With DFT-r2SCAN, we obtain for Ca4Pt3 in R-3m an optical absorption per unit volume of a small spherical particle in water between 400 and 700 nm of 21 μm²/μm³ and an optical absorption per unit volume of a small spherical particle in water between 700 and 1350 nm of 7.1 μm²/μm³.

Calculations on Sr2InTeO6 in P2_1/c with DFT-r2SCAN yield an optical reflectivity R at 450 nm of 8 %, an optical reflectivity R at 550 nm of 9 %, an optical reflectivity R at 633 nm of 11 % and an optical reflectivity R at 650 nm of 12 %.